Computed values

* HT-TiPtGe in Pnma, +3% shear strain between [001] and [100]: r2SCAN meta-GGA mean distance to the nearest neighbour 2.514 Å, shortest distance from Ge to its first shell of neighbours 2.436 Å, longest distance from Ge to its first shell of neighbours 2.851 Å
* HgInAs in C2/m, +1.2% uniaxial strain along [001]: GGA-PBEsol volume 24 Å³ per atom
* TiNiB in P-3m1: DFT-LDA (remark: doubtful: it includes the strain energy of another functional's geometry) energy of formation -0.5 eV per atom
* Au6In5Bi intermetallic in R32, +1.5% uniaxial strain along [1-100]: PET-OMAD-S (machine-learned potential) energy relative to the unstrained cell 0.378 meV/atom, uniaxial stress, positive in tension 0.371 GPa
* Ni5GaP (nickel gallium phosphide) in P4/mmm: HSE03 volume 11 Å³ per atom
* V2Pd3Pt3 in Pmmm: AM05 (remark: doubtful: it includes the strain energy of another functional's geometry) energy of formation -0.4 eV per atom
* Ge2SnTe4 in C2/m: r2SCAN meta-GGA lattice constant a 15.96 Å, lattice constant b 4.107 Å, lattice constant c 7.249 Å, density 6.043 g/cm³, mean distance to the nearest neighbour 2.907 Å, β of the conventional cell 116.4 °
* TaWSi (tantalum tungsten silicide) in P-62m: DFT-LDA density of states within about 0.2 eV of the Fermi level 0.350 states/eV per atom
* TaNb4MoC3 in Cm: HSE06 hybrid DFT density of states within about 0.2 eV of the Fermi level 0.303 states/eV per atom
* TlHF2 in R-3m: HSE06 hybrid DFT lowest optical phonon at the zone centre (negative if imaginary) 62.27 cm⁻¹
* TaCoNi2Al4 intermetallic in P4/mmm: MS-B86bl net moment 0.1 μB per atom
* Ni3IrGe2Si2 in Pm, +2.4% uniaxial strain along [001]: r2SCAN meta-GGA computed band gap 0.0 eV
* Mg2CdBr6 (magnesium cadmium bromide) in C2/m: PET-OMat-S+D3(BJ) (machine-learned potential) bulk modulus 20 GPa
* IrMn3Ag2 in Pm, -1% biaxial strain in the (001) plane: PBEsol+DMFT largest lasting moment of a d shell in the paramagnet 3.685 μB, largest instantaneous moment of a d shell 3.814 μB
* BiSb3As4S4 in Cm: r2SCAN+rVV10 (remark: doubtful: it includes the strain energy of another functional's geometry) energy of formation -0.1 eV per atom
* TaAg6Sb (tantalum silver antimonide) in P4/mmm: r2SCAN meta-GGA (remark: without LO-TO splitting) top optical phonon 157 cm⁻¹
* PdSiTe in Pca21, +3% biaxial strain in the (100) plane, other dimensions held: HSE06 hybrid DFT computed band gap 0.0 eV
* Tl2GeSe3 in P-1, -1.5% biaxial strain in the (001) plane: HSE06 hybrid DFT mean electron mass 0.38 electron masses
* SnTi4C2Se in P-6m2, at 5 GPa: GGA-PBEsol volume 13 Å³ per atom
* LiVTe2 (lithium vanadium telluride) in P3m1: r2SCAN meta-GGA density 5.889 g/cm³, mean distance to the nearest neighbour 2.732 Å
* Mg2ScZn in I4/mmm: r2SCAN meta-GGA energy of formation -0.2 eV per atom
* Cu2GeSe3 in Cmc21, -1% biaxial strain in the (010) plane: HSE06 hybrid DFT lattice constant a 11.69 Å, lattice constant b 6.897 Å, lattice constant c 6.440 Å, density 5.587 g/cm³, mean distance to the nearest neighbour 2.373 Å, shortest distance from Cu to its first shell of neighbours 2.407 Å [experiment: unstrained Cu2GeSe3 (tetragonal): density 5.57 g/cm³ (directly measured)]
* Sc4N2Te3 in Pnma, -3% uniaxial strain along [100]: HSE06 hybrid DFT longest distance from Sc to its first shell of neighbours 2.108 Å, mean transverse strain 0.866 %
* SrAu4Sb4 (strontium gold antimonide) in I4/m: HSE06 hybrid DFT (remark: doubtful: it includes the strain energy of another functional's geometry) energy of formation -0.3 eV per atom